gaseous MgH(vinyl)⁺, doublet, cation of: hydrido(vinyl)magnesium
functional: ωB97X-D3(BJ)
distance from the magnesium centre to a ligand hydrogen atom: 1.657 Å
distance from the magnesium centre to a ligand carbon atom: 2.260 Å
bond angle ∠(C–Mg–H): 178 degrees